DFT results

| Crystal | Symmetry | Case | Theory | Remark | Result |
|---|---|---|---|---|---|
| NiGe | Pnma, orthorhombic | structure type MnP, b < a < c, shear plane (010), shear direction [100], all other σ_ij = 0 | r²SCAN | - | true shear stress at a shear strain of 1.4% 1.65 GPa; true shear stress at a shear strain of 3.5% 4.08 GPa; true shear stress at a shear strain of 7% 7.87 GPa; true shear stress at a shear strain of 10.5% 11.1 GPa; true shear stress at a shear strain of 14% 13.5 GPa; true shear stress at a shear strain of 17.5% 14.9 GPa |
| RuO2 | P4_2/mnm, tetragonal | rutile-type, [001] shear of (010) planes, otherwise stress-free | GGA-PBEsol | past the first instability in r2SCAN | true shear stress at a shear strain of 26.1% 28.0 GPa |